Calculated properties

Q: What does PBEsol ΔSCF on HSE06 geometries give for a Si atom (bonded to 3 O at 1.62 to 1.64 Å and 1 Si at 2.36 Å; 1.1 Å into the amorphous SiO2 from the interface) in a stack of structural model 4 of SiO2 on (001)-oriented Si (remark: atoms' shifts narrowly missed their lab check; one small model of the interface; the frozen core made Si's shifts 12% too large in test molecules; includes this model's interface dipole)?
A: The core-level Si 2p binding-energy shift (relative to the mean line inside the Si) is 2.42 eV, the initial-state part of the Si 2p shift (relative to the mean line inside the Si) is 1.19 eV and the final-state (screening) part of the Si 2p shift (relative to the mean line inside the Si) is 1.23 eV.